{"formula": "monoclinic intermetallic Sr2Ca3Pd4", "sg": "P2_1/c, no. 14", "xc": "r2SCAN meta-GGA", "4d-projected local density of states at the Fermi level per eV per strontium atom": 0.38, "3d-projected local density of states at the Fermi level per eV per calcium atom": 0.29, "4d-projected local density of states at the Fermi level per eV per palladium atom": 0.076}
{"formula": "orthorhombic manganese rhodium sulfide Mn2RhS4", "sg": "Imma, no. 74", "xc": "r2SCAN meta-GGA", "3d-projected local density of states at the Fermi level per eV per manganese atom": 0.24, "4d-projected local density of states at the Fermi level per eV per rhodium atom": 0.075, "3p-projected local density of states at the Fermi level per eV per sulfur atom": 0.17}
{"formula": "hexagonal lanthanum iridium germanide LaIrGe", "sg": "P6_3/mmc, no. 194", "xc": "r2SCAN meta-GGA", "5d-projected local density of states at the Fermi level per eV per lanthanum atom": 0.62, "4f-projected local density of states at the Fermi level per eV per lanthanum atom": 0.11, "5d-projected local density of states at the Fermi level per eV per iridium atom": 0.64, "4s-projected local density of states at the Fermi level per eV per germanium atom": 0.034, "4p-projected local density of states at the Fermi level per eV per germanium atom": 0.60}
{"formula": "Ag4Br2Cl2F", "sg": "C2/m", "xc": "r2SCAN+rVV10", "4d-projected local density of states at the Fermi level per eV per silver atom": 0.70, "4p-projected local density of states at the Fermi level per eV per bromine atom": 1.05, "3p-projected local density of states at the Fermi level per eV per chlorine atom": 0.70, "2p-projected local density of states at the Fermi level per eV per fluorine atom": 0.17}
{"formula": "cubic intermetallic HfNiRuGa", "sg": "F-43m, no. 216", "xc": "r2SCAN meta-GGA", "5d-projected local density of states at the Fermi level per eV per hafnium atom": 0.44, "3d-projected local density of states at the Fermi level per eV per nickel atom": 0.81, "4d-projected local density of states at the Fermi level per eV per ruthenium atom": 0.61, "4s-projected local density of states at the Fermi level per eV per gallium atom": 0.020, "4p-projected local density of states at the Fermi level per eV per gallium atom": 0.30}
{"formula": "monoclinic copper zinc germanide Cu6Zn5Ge", "sg": "P2/m, no. 10", "xc": "r2SCAN meta-GGA", "3d-projected local density of states at the Fermi level per eV per copper atom": 0.074, "3d-projected local density of states at the Fermi level per eV per zinc atom": 0.007, "4s-projected local density of states at the Fermi level per eV per germanium atom": 0.075, "4p-projected local density of states at the Fermi level per eV per germanium atom": 0.33}
{"formula": "CrTa2SeS5", "sg": "Cm", "xc": "r2SCAN+rVV10", "3d-projected local density of states at the Fermi level per eV per chromium atom": 0.77, "5d-projected local density of states at the Fermi level per eV per tantalum atom": 0.94, "4p-projected local density of states at the Fermi level per eV per selenium atom": 0.11, "3p-projected local density of states at the Fermi level per eV per sulfur atom": 0.10}
{"formula": "Ta3Mn3N", "sg": "I41md", "xc": "r2SCAN meta-GGA", "5d-projected local density of states at the Fermi level per eV per tantalum atom": 0.35, "3d-projected local density of states at the Fermi level per eV per manganese atom": 0.49, "2p-projected local density of states at the Fermi level per eV per nitrogen atom": 0.061}
{"formula": "Mg2Ir2Sn", "sg": "C2/c", "xc": "r2SCAN meta-GGA", "5d-projected local density of states at the Fermi level per eV per iridium atom": 0.29, "5s-projected local density of states at the Fermi level per eV per tin atom": 0.013, "5p-projected local density of states at the Fermi level per eV per tin atom": 0.18}
{"formula": "Y4CO2N", "sg": "I4/mmm", "xc": "r2SCAN meta-GGA", "4d-projected local density of states at the Fermi level per eV per yttrium atom": 0.28, "2p-projected local density of states at the Fermi level per eV per carbon atom": 0.13, "2p-projected local density of states at the Fermi level per eV per oxygen atom": 0.027, "2p-projected local density of states at the Fermi level per eV per nitrogen atom": 0.061}
{"formula": "hexagonal tin tantalum telluride SnTa3Te6", "sg": "P6_3/mcm, no. 193", "xc": "r2SCAN+rVV10", "5s-projected local density of states at the Fermi level per eV per tin atom": 0.015, "5p-projected local density of states at the Fermi level per eV per tin atom": 0.14, "5d-projected local density of states at the Fermi level per eV per tantalum atom": 0.96, "5s-projected local density of states at the Fermi level per eV per tellurium atom": 0.009, "5p-projected local density of states at the Fermi level per eV per tellurium atom": 0.090}
{"formula": "triclinic intermetallic Mn7Al12", "sg": "P-1, no. 2", "xc": "r2SCAN meta-GGA", "3d-projected local density of states at the Fermi level per eV per manganese atom": 0.77, "3p-projected local density of states at the Fermi level per eV per aluminum atom": 0.20}